Calculated properties

orthorhombic CoPt₃Ni₂Cu₆ in Pmm2, ε_biax = +2.4% in the (100) plane, all other strains zero by DFT (PBEsol) → net magnetic moment 0.2 μB/atom
orthorhombic W₃MoS₈ in Pmm2, ε_biax = +1.6% in the (010) plane, all other strains zero by rev-vdW-DF2 (remark: doubtful) → mean electron effective mass 0.55 m_e